Calculated properties

* LiIn2Ag in P4/mmm: revTPSS (remark: doubtful: it includes the strain energy of another functional's geometry) mixing energy relative to LiAg3 and LiIn3 in the Pm-3m structure -28.01 meV/atom
* tetragonal AgIn5Li2 in I4/mmm: optB88-vdW (remark: doubtful: it includes the strain energy of another functional's geometry) mixing energy relative to LiAg3 and LiIn3 in the Pm-3m structure 13.91 meV/atom